First-principles data

We ran DFT (PBEsol) on In3Al5N8 [P3m1] and found that its lattice parameter a is 3.260 Å and its unit-cell edge length c is 21.33 Å.